Computed values

compound & space group & case & method & remark & result \\
\hline
LaMgNTe & R3m, No. 160 & (11-20)-oriented surface & RPBE & relaxed again to a volume 10% larger than its try's & energy of hydrogen adsorption with the revised Perdew–Burke–Ernzerhof (RPBE) functional 0.29 eV \\
Cs5F4 & P-3m1 & - & r²SCAN & - & total magnetic moment per atom 0.00 μB/atom \\
Sn2SbTe & R-3m, No. 166 & - & r2SCAN+rVV10 & - & mean atomic volume 31.0 Å3/atom \\
BaP2N4 & P6322, No. 182 & - & r2SCAN+rVV10 & - & total magnetic moment per atom 0.00 μB/atom \\